Computed values

- Cd2SbI in P-6m2, at 0.5 GPa: PBEsol average volume per atom 28.7 Å³ per atom
- Sr2ZrNbO6 in P4/mmm: PBE average volume per atom 14.0 Å³ per atom
- trigonal In2AlP2As in P3m1: PBE lowest ω_opt(Γ) (< 0 if imaginary) 47.11 1/cm
- B2 ScCd in Pm-3m, at 1 GPa: CHGNet 0.3.0 (machine-learned potential) compression modulus 50 GPa
- Ga2NP in P3m1: PET-OMAD-S (machine-learned potential) average volume per atom 15.5 Å³ per atom
- orthorhombic YScInN3 in Imm2: PBEsol average electron effective mass 0.38 m0
- tetragonal Ba2ZrTaO6 in P4/mmm, -1% strain applied along the [100] axis: PBEsol density of states N(E) averaged over approximately EF ± 0.2 eV 0.180 states/eV per atom, energy difference ΔE with respect to the unstrained lattice 1.409 meV per atom, uniaxial stress (tension positive) -3.413 GPa
- La2RuCuSb4 in P-4m2, +1% biaxial strain in the (100) plane: PBE density of states N(E) averaged over approximately EF ± 0.2 eV 0.747 states/eV per atom, spin polarization P close to the Fermi level 1.47 %, maximum site-projected spin moment 0.216 μ_B, energy difference ΔE with respect to the unstrained lattice 1.487 meV per atom, average of the two in-plane principal stresses (tension taken as positive) 0.933 GPa
- ScN in P63/mmc, started as NiAs type: LAK ΔE relative to the B1 phase 331.9 meV per atom
- cubic Fe3GaC in Pm-3m, without spin polarization: r2SCAN energy difference E − E(FM start) 316.1 meV per Fe atom
- ScVTe10, freestanding sheet, biaxial in-plane strain ε = -1.6%: PBE average nearest-neighbor distance ⟨dNN⟩ 2.844 Å, z_max − z_min of the atomic positions 5.345 Å, minimum first-shell distance around V 2.816 Å, longest V bond length in the first coordination shell 2.852 Å
- monoclinic MgZnSi2N4 in P21: PBE0@PBE calculated energy band gap 5.88 eV
- orthorhombic Fe3Al2O6 in Pnnm: PBE+U net magnetic moment μ 0.00 μ_B/atom
- orthorhombic Gd3Pt2Ga5Ge4 in Immm: PBE+U average volume per atom 19.5 Å³ per atom
- rhombohedral yttrium cobaltite in R-3c: TPSS calculated direct gap Eg,dir 0.515 eV
- orthorhombic Sn2GeSiO8 in Pmmm: MACE-MPA-0 (machine-learned potential) lowest ω_opt(Γ) (< 0 if imaginary) 30.58 1/cm
- tetragonal LiFeSn4 in I4/mcm: PBE average volume per atom 20.8 Å³ per atom
- rhombohedral Nb2Co3Ag in R-3m, -1.5% strain applied along the [1-100] axis: MACE-MPA-0 (machine-learned potential) average volume per atom 14.0 Å³ per atom
- monoclinic Pt3PdSi4 in Pm, +2.4% shear, axes [001] and [100]: PBEsol density of states N(E) averaged over approximately EF ± 0.2 eV 0.234 states/eV per atom, energy difference ΔE with respect to the unstrained lattice 2.699 meV per atom, τ_shear 2.411 GPa
- trigonal BeZn2S2Se in P3m1: PET-OMat-S+D3(BJ) (machine-learned potential) lowest ω_opt(Γ) (< 0 if imaginary) 57.78 1/cm
- W4S5Se3 in Pm, Pm order with 45% unlike pairs: PBE+D3(BJ) cell length a 5.538 Å, cell length b 3.201 Å, unit-cell parameter c 12.44 Å, density 8.526 g cm⁻³, average nearest-neighbor distance ⟨dNN⟩ 2.438 Å, ∠(a, c) of the conventional cell 90.45 degrees
- rhombohedral YZnGaO4 in R3m, -1.6% isotropic strain within the (10-10) plane: PBEsol energy difference ΔE with respect to the unstrained lattice 5.113 meV per atom, average of the two in-plane principal stresses (tension taken as positive) -3.869 GPa
- orthorhombic NaNiNO4 in Pnma: r2SCAN maximum site-projected spin moment 1.660 μ_B
- LiNbO3 in C2/m, +0.8% uniaxial strain along [010]: HSE06@PBE calculated direct gap Eg,dir 5.723 eV; vs experimental value: unstrained LiNbO3 (R3c): smallest direct gap 3.8 eV (single crystal, optical absorption)
- orthorhombic Ca2OBr2 in Cmmm: PBE average electron effective mass 0.34 m0
- trigonal Pd6SiGe2 in P3, +2.4% biaxial strain parallel to (0001), zero out-of-plane strain: MACE-MPA-0 (machine-learned potential) energy difference ΔE with respect to the unstrained lattice -4.680 meV per atom, average of the two in-plane principal stresses (tension taken as positive) 8.191 GPa
- tetragonal GeSiO4 in I-4, uniaxial ε_[100] = -3%, ε⊥ = 0: PBE calculated direct gap Eg,dir 4.705 eV
- trirutile Ta2VO6, FM spin arrangement: r2SCAN net magnetic moment μ 0.33 μ_B/atom
- cubic TmNiP in F-43m: WC (remark: doubtful: the run may have ended in a false, metastable or unconverged electronic or spin state) density of states N(E) averaged over approximately EF ± 0.2 eV 4.474 states/eV per atom, avg. Fermi velocity vF 0.426 10⁵ m/s, spin polarization P close to the Fermi level -94.06 %, maximum site-projected spin moment 1.585 μ_B
- HfZr2S6, freestanding sheet, uniaxial strain of +3% in the sheet plane, transverse to the shortest primitive vector, no Poisson relaxation: PBE conduction band minimum below the vacuum level 5.28 eV
- hexagonal lanthana in P-3m1: GW (G0W0@PBE) (remark: doubtful: the step to a band edge, which was taken from another method's bands, may not hold here) calculated energy band gap 5.17 eV; vs experimental value: band gap 6.0 eV (approximate)
- orthorhombic SnGe in Imm2: PBEsol longest Ge bond length in the first coordination shell 2.649 Å